First-principles data

We ran RPBE//rev-vdW-DF2 on the formation of TiBr* and an adsorbed nitrogen atom from TiNBr* on nitrogen/titanium-terminated TiN(100) (remark: the saddle has no imaginary mode on a rigid slab) and found that its barrier height from the adsorbed reactant to the transition state is 3.29 eV.

When the reaction Al(N(CH3)2)(iPr-amd)* → Al(iPr-amd)* + N(CH3)2* on Al-terminated θ-CuAl2(001) (iPr-amd: N,N'-diisopropylacetamidinate) is calculated with rev-vdW-DF2 (remark: this method missed its lab check), the barrier height from the adsorbed reactant to the transition state is 1.06 eV.

When PH3(ads) → PH2(ads) + H(ads) on Al-terminated RuAl(100) is calculated with optB88-vdW//rev-vdW-DF2 (remark: the same calculation in rev-vdW-DF2 missed its lab check; further bonds break past the saddle), the barrier height from the adsorbed reactant to the transition state is 0.59 eV and the transition-state energy referenced to the vapor-phase reactant is -0.03 eV.

When the surface reaction CH2CCH_ads → CH2C_ads + CH_ads at the Al/Sc-terminated (111) surface of Al3Sc is calculated with rev-vdW-DF2 (remark: this method missed its lab check), the barrier height from the adsorbed reactant to the transition state is 0.97 eV.

We ran r2SCAN+rVV10//rev-vdW-DF2 on CCHCHCHC* dissociation to CHCHC* + CHC* on Mo3Si(110)-Si (remark: the same calculation in rev-vdW-DF2 missed its lab check) and found that its barrier height from the adsorbed reactant to the transition state is 1.17 eV.

When the reaction SiClCH3* → SiCH3* + Cl* on Si-terminated TaSi2(10-12) is calculated with r2SCAN+rVV10//rev-vdW-DF2 (remark: the same calculation in rev-vdW-DF2 missed its lab check), the barrier height from the adsorbed reactant to the transition state is 0.38 eV.

When the loss of one H atom from adsorbed C2H2 to the Ir(111) surface, leaving CHC* and H* is calculated with rev-vdW-DF2 (remark: this method missed its lab check), the barrier height from the adsorbed reactant to the transition state is 1.34 eV and the transition-state energy referenced to the vapor-phase reactant is -1.72 eV.

We ran RPBE//rev-vdW-DF2 on the reaction PF* → F* + P* on Si-terminated IrSi(011) (axes b < a < c) and found that its barrier height from the adsorbed reactant to the transition state is 0.24 eV.